H diffusion along the Σ5 (310)[001] symmetric tilt grain boundary in fcc Ir was studied in DFT (PBEsol) (remark: the same calculation in r2SCAN missed its lab check), where its interstitial H E<sub>m</sub> ∥ [001] equals 0.28 eV and its interstitial H E<sub>m</sub> ∥ [1-30] equals 0.08 eV.